Simulation summary

ωB97M-V/SMD//B3LYP-D4 with 12 explicit outer waters gives aqueous [Co(C2H6NO)(H2O)4]²⁺ (octahedral, singlet, ligand bound by 1 alcohol O and 1 amine N; ligand, in any protonation state: ethanolamine) a summed IAO partial charge of the outer waters of 0.46 e.
ωB97M-V/SMD//B3LYP-D4 with 12 explicit outer waters predicts that aqueous [WO2(C6H5O)(OH)2]⁻ (trigonal bipyramidal, singlet, ligand bound by 1 phenolic O; ligand, in any protonation state: phenolate) has a summed IAO partial charge of the outer waters of -0.22 e.
ωB97M-V/SMD//B3LYP-D4 with 12 explicit outer waters gives the aqueous species Cu(C3H4N2)2(OH)(H2O)2⁺ (square pyramidal, doublet, ligand bound by 2 ring N, protonated at ring N ×2; ligand, in any protonation state: pyrazole) a summed IAO partial charge of the outer waters of 0.12 e.
ωB97M-V/SMD//B3LYP-D4 with 12 explicit outer waters predicts that the aqueous [Rh(C3H4N2)(OH)(H2O)4]²⁺ ion (octahedral, singlet, ligand bound by 1 ring N, protonated at ring N; ligand, in any protonation state: pyrazole) has a summed IAO partial charge of the outer waters of 0.50 e.
ωB97M-V/SMD//B3LYP-D4 with 12 explicit outer waters predicts that the aqueous species Zr(C2H3O2)(OH)2(H2O)5⁺ (dodecahedral, singlet, ligand bound by 1 carboxyl O; ligand, in any protonation state: acetate) has a summed IAO partial charge of the outer waters of 0.25 e.
ωB97M-V/SMD//B3LYP-D4 with 12 explicit outer waters predicts that the neutral complex [Sc(C6H5O7)(H2O)4] in water (pentagonal bipyramidal, singlet, ligand bound by 1 alcohol O and 2 carboxyl O, protonated at carboxyl O; ligand, in any protonation state: citrate) has a summed IAO partial charge of the outer waters of 0.18 e.
ωB97M-V/SMD//B3LYP-D4 with 12 explicit outer waters gives aqueous [TiO(C9H7NO)(H2O)4]²⁺ (octahedral, singlet, ligand bound by 1 phenolic O, protonated at ring N; ligand, in any protonation state: 8-hydroxyquinolinate) a summed IAO partial charge of the outer waters of 0.52 e.
ωB97M-V/SMD//B3LYP-D4 with 12 explicit outer waters gives aqueous [Nb(C6H4O2)(C6H5O2)(OH)2(H2O)] (octahedral, singlet, ligand bound by 3 phenolic O, protonated at phenolic O; ligand, in any protonation state: catecholate) a summed IAO partial charge of the outer waters of 0.21 e.
ωB97M-V/SMD//B3LYP-D4 with 12 explicit outer waters gives the aqueous species Y(C2H4NO2)2(H2O)4⁺ (dodecahedral, singlet, ligand bound by 2 amine N and 2 carboxyl O; ligand, in any protonation state: glycinate) a summed IAO partial charge of the outer waters of 0.20 e.
ωB97M-V/SMD//B3LYP-D4 with 12 explicit outer waters predicts that aqueous [RhCl3(H2O)3] (octahedral, singlet) has a summed IAO partial charge of the outer waters of 0.31 e.
ωB97M-V/SMD//B3LYP-D4 with 12 explicit outer waters predicts that aqueous [Zr(C2O4)(OH)(H2O)4]⁺ (pentagonal bipyramidal, singlet, ligand bound by 2 carboxyl O; ligand, in any protonation state: oxalate) has a summed IAO partial charge of the outer waters of 0.55 e.
ωB97M-V/SMD//B3LYP-D4 with 12 explicit outer waters gives the aqueous [Ce(C6H8N3O2)(H2O)7]²⁺ ion (tricapped trigonal prismatic, doublet, ligand bound by 1 amine N and 1 carboxyl O, protonated at ring N; ligand, in any protonation state: L-histidinate) a summed IAO partial charge of the outer waters of 0.34 e.
ωB97M-V/SMD//B3LYP-D4 with 12 explicit outer waters gives the aqueous species Cd(C3H3O4)(H2O)5⁺ (octahedral, singlet, ligand bound by 1 carboxyl O, protonated at carboxyl O; ligand, in any protonation state: malonate) a summed IAO partial charge of the outer waters of 0.30 e.
ωB97M-V/SMD//B3LYP-D4 with 12 explicit outer waters gives [WO2(C7H4O3)(OH)2]²⁻(aq) (octahedral, singlet, ligand bound by 1 carboxyl O and 1 phenolic O; ligand, in any protonation state: salicylate) a summed IAO partial charge of the outer waters of -0.43 e.
ωB97M-V/SMD//B3LYP-D4 with 12 explicit outer waters gives aqueous-phase [TiO(C2H4NO2)2(OH)]− (octahedral, singlet, ligand bound by 2 amine N and 2 carboxyl O; ligand, in any protonation state: glycinate) a summed IAO partial charge of the outer waters of -0.40 e.
ωB97M-V/SMD//B3LYP-D4 with 12 explicit outer waters predicts that [Sn(SO4)2(H2O)2]²⁻(aq) (seesaw, singlet, ligand bound by 2 sulfuryl O; ligand, in any protonation state: sulfate) has a summed IAO partial charge of the outer waters of -0.39 e.
ωB97M-V/SMD//B3LYP-D4 with 12 explicit outer waters gives the aqueous species Rh(NH3)6³⁺ (octahedral, singlet) a summed IAO partial charge of the outer waters of 0.34 e.
ωB97M-V/SMD//B3LYP-D4 with 12 explicit outer waters predicts that aqueous [Cd(C2H4NO2)(OH)(H2O)3] (octahedral, singlet, ligand bound by 1 amine N and 1 carboxyl O; ligand, in any protonation state: glycinate) has a summed IAO partial charge of the outer waters of -0.09 e.